DFT results

C8H6Se2 [P2_1/c], lattice fixed to that of C8H6S2
functional: optB88-vdW
electron effective mass: 2.08 m_0

Cd3GeS3Te [Amm2], ε_biax = -4.5% in the (001) plane
functional: HLE17
electron effective mass: 0.39 m_0

LaFe2AlO6 [P4/mmm]
functional: SevenNet-l3i5 (machine-learned potential)
lowest zone-center optical phonon frequency (negative if imaginary): -312.3 1/cm

MnTiF6 [Fm-3m], ε_biax = -1.5% in the (111) plane
functional: r2SCAN
remark: doubtful
electron effective mass: 3.37 m_0